Compound & Symmetry & Method & Result \\
\hline
V$_4$SrO$_9$ & P4/n & DFT-r2SCAN & maximum on-site magnetic moment 0.68 μB; spontaneous magnetization 0.00 T; lowest energy among non-FM spin configurations, referenced to FM -5 meV per magnetic atom \\
Ti$_2$Cr$_2$LaCa$_3$O$_{12}$ & P1 & r2SCAN+U & maximum on-site magnetic moment 2.25 μB; spontaneous magnetization 0.00 T; lowest energy among non-FM spin configurations, referenced to FM -11 meV per magnetic atom \\
AuGdTe$_2$ & C2/m & DFT-r2SCAN & maximum on-site magnetic moment 7.03 μB; spontaneous magnetization 0.00 T; lowest energy among non-FM spin configurations, referenced to FM -2 meV per magnetic atom \\
TlTi$_3$N & Pm$\bar{3}$m & DFT-r2SCAN & maximum on-site magnetic moment 0.49 μB; spontaneous magnetization 0.00 T; abs(P(E$_F$)) 0.00 %; lowest energy among non-FM spin configurations, referenced to FM -14 meV per magnetic atom \\